Task: estimate the transition-state theory on rev-vdW-DF2//r2SCAN+rVV10 result for the reaction ZrCp(NMe2)3 → Zr(C5H5)(NMe2)2* + NMe2* (ZrCp(NMe2)3 = (cyclopentadienyl)tris(dimethylamido)zirconium) on amorphous HfO<sub>2</sub> surface bearing 6.7 OH groups per nm² (at a gas pressure of 10 Pa, in a 1.19 nm² simulation cell) (remark: this method missed its lab check on sticking probabilities; a lower path may exist; includes a rearrangement of the surface; one patch of a glass that a learned potential made; the saddle may be that of another motion; with estimated vibrations).
Answer: log10 of the rate constant of the reaction from the adsorbed state in s⁻¹ (250 °C) -1.9

Q: What does transition-state theory on optB88-vdW//r2SCAN+rVV10 give for the reaction O-H* + Hf(MeCp)2Me(OMe) → O-Hf(MeCp)2Me* + MeOH (Hf(MeCp)2Me(OMe) = methoxo(methyl)bis(methylcyclopentadienyl)hafnium) at a full inhibitor layer of butylphosphonic acid (bound by BuPO3H2 + OH* → PC4H10O3* + H2O; 3.4 per nm²), less one molecule per cell, on amorphous SiO<sub>2</sub> surface bearing 4.1 OH groups per nm² (at a gas pressure of 10 Pa, in a 1.45 nm² simulation cell) (remark: not checked against measurements; a spectator ligand has slipped on or left its metal; from a constrained structure, not a true saddle; one patch of a glass that a learned potential made; the slab has a lower form; with estimated vibrations)?
A: The log10 of the rate constant of the reaction from the adsorbed state in s⁻¹ (250 °C) is -3.8.

Task: estimate the transition-state theory on rev-vdW-DF2//r2SCAN+rVV10 result for the reaction Mo(CO)6 → MoC6O6(NH2)* (in which the surface's Si-N bond parts, with what it took from the surface in brackets) at a full inhibitor layer of 2,2,6,6-tetramethyl-3,5-heptanedione (enol) (bound by Hthd + NH2* → C11H19O2* + NH3; 1.7 per nm²) on amorphous Si<sub>3</sub>N<sub>4</sub> surface with 4.3 NH<sub>2</sub> nm⁻² and 4.3 NH nm⁻² (at a gas pressure of 10 Pa, in a 1.16 nm² simulation cell) (remark: not checked against measurements; from a constrained structure, not a true saddle; its edge-sharing tetrahedra may be unusually reactive; one patch of a glass that a learned potential made; the slab has a lower form; with estimated vibrations).
Answer: log10 of the rate constant of the reaction from the adsorbed state in s⁻¹ (250 °C) -33.0

Task: estimate the transition-state theory on HSE06-D3(BJ)//r2SCAN+rVV10 result for the reaction O-[C4H12NSi]* + MoO2Cl2 → O-MoOCl2(O[C4H12NSi])* at a full inhibitor layer of bis(dimethylamino)dimethylsilane (bound by SiMe2(NMe2)2 + H* → SiC4H12N* + C2H7N; 1.8 per nm²), less one molecule per cell, on amorphous Al2O3 with 7.2 OH per nm² (1.11 nm² cell, gas at 10 Pa) (remark: not checked against measurements; an unconfirmed saddle; one patch of a glass that a learned potential made; other bonds change too; the slab has a lower form; with estimated vibrations).
Answer: log10 of the rate constant of the reaction from the adsorbed state in s⁻¹ (400 °C) 3.1

Q: What does transition-state theory on optB88-vdW//r2SCAN+rVV10 give for the reaction MoCp2H2 → C10H11Mo* + H* (by C-H scission; MoCp2H2 = bis(cyclopentadienyl)dihydridomolybdenum) on bare (110) face of molybdenum (at a gas pressure of 10 Pa, in a 1.12 nm² simulation cell) (remark: r2SCAN+rVV10 missed its lab check on sticking probabilities; the adsorbed molecule has a nearly broken bond; with estimated vibrations)?
A: The log10 of the rate constant of the reaction from the adsorbed state in s⁻¹ (250 °C) is 9.4.

Q: What does transition-state theory on optB88-vdW//r2SCAN+rVV10 give for the reaction Hf(OtBu)4 → Hf(OtBu)3* + OtBu* (Hf(OtBu)4 = tetrakis(tert-butoxo)hafnium) at a full inhibitor layer of (dimethylamino)trimethylsilane (bound by SiMe3(NMe2) → SiC5H14N* + ½ H2; 1.9 per nm²) on bare (0001) face of ruthenium (at a gas pressure of 10 Pa, in a 1.57 nm² simulation cell) (remark: not checked against measurements; from a constrained structure, not a true saddle; the inhibitors move aside, over an unknown barrier; with estimated vibrations)?
A: The log10 of the rate constant of the reaction from the adsorbed state in s⁻¹ (250 °C) is -14.9.

Q: What does transition-state theory on optB88-vdW//r2SCAN+rVV10 give for the reaction O-H* + MoO2Cl2 → O-MoO2Cl* + HCl at a full inhibitor layer of butanethiol (bound by BuSH + OH* → C4H9S* + H2O; 2.7 per nm²), less one molecule per cell, on amorphous TiO<sub>2</sub> surface bearing 4.1 OH groups per nm² (at a gas pressure of 10 Pa, in a 1.46 nm² simulation cell) (remark: not checked against measurements; one patch of a glass that a learned potential made; with estimated vibrations)?
A: The log10 of the rate constant of the reaction from the adsorbed state in s⁻¹ (400 °C) is 4.6.

Q: What does transition-state theory on rev-vdW-DF2//r2SCAN+rVV10 give for the reaction [CH2O]* + HfI4 → I* + [CH2O]HfI3* at a full inhibitor layer of trimethoxy(propyl)silane (bound by Si(nPr)(OMe)3 → SiC5H13O2* + CH2O* + ½ H2; 2.0 per nm²) on bare W(110) (1.48 nm² cell, gas at 10 Pa) (remark: not checked against measurements; from a constrained structure, not a true saddle; the true top may be higher; with estimated vibrations)?
A: The log10 of the rate constant of the reaction from the adsorbed state in s⁻¹ (250 °C) is 3.2.

Q: What does transition-state theory on HSE06-D3(BJ)//r2SCAN+rVV10 give for the reaction MoOCl4 → MoOCl3* + Cl* on hydroxylated monoclinic ZrO2(-111), with 4.5 bridging OH per nm² (1.33 nm² cell, gas at 10 Pa) (remark: r2SCAN+rVV10 missed its lab check on sticking probabilities; includes a rearrangement of the surface; with estimated vibrations)?
A: The log10 of the rate constant of the reaction from the adsorbed state in s⁻¹ (250 °C) is 4.1.

Task: estimate the transition-state theory on rev-vdW-DF2//r2SCAN+rVV10 result for the reaction W(CO)6 → W(CO)5* + CO* at a full inhibitor layer of butanethiol (bound by BuSH → C4H9S* + ½ H2; 5.6 per nm²) on bare TiN(100) surface (at a gas pressure of 10 Pa, in a 1.78 nm² simulation cell) (remark: not checked against measurements; from a constrained structure, not a true saddle; its electronic state is in doubt; the inhibitors move aside, over an unknown barrier; the reference layer relaxed to a lower form; with estimated vibrations).
Answer: log10 of the rate constant of the reaction from the adsorbed state in s⁻¹ (250 °C) -45.1

Q: What does transition-state theory on ωB97M-V//r2SCAN+rVV10 give for the reaction Ru(tmm)(CO)3 → Ru(tmm)(CO)2* + CO (Ru(tmm)(CO)3 = tricarbonyl(trimethylenemethane)ruthenium) at a full inhibitor layer of bis(dimethylamino)dimethylsilane (bound by SiMe2(NMe2)2 + H* → SiC4H12N* + C2H7N; 3.1 per nm²), less one molecule per cell, on amorphous Ta2O5 with 4.7 OH per nm² (1.27 nm² cell, gas at 10 Pa) (remark: not checked against measurements; one patch of a glass that a learned potential made; other bonds change too; the slab has a lower form; with estimated vibrations)?
A: The log10 of the rate constant of the reaction from the adsorbed state in s⁻¹ (250 °C) is -2.4.